DFT results

At the PBEsol+SOC level, KBaSb (F-43m, no. 216) shows a calculated band-gap energy of 0.99 eV.